crystal  space group  theory  theoretical band gap [eV]
Na₄H(OH)₃  No. 1  r2SCAN+rVV10  5.09